Simulation summary

When an O atom (bonded to 1 In and 2 Zn; 3.82 Å from the defect) at interstitial H (charge -1; as a hydroxyl; nearest metals Ga at 2.4 Å, Ga at 2.4 Å, Zn at 2.6 Å, Zn at 3.1 Å and Zn at 3.1 Å) in am-InGaZnO4 is calculated with HSE06 on r²SCAN geometries (remark: such values missed their lab check; a learned potential made the glass; metals trap two of the electrons, and in HSE06 such forms are almost never as stable as charge +1; includes a lasting rearrangement of the glass), the oxygen-17 quadrupolar coupling C_Q is 3.22 MHz.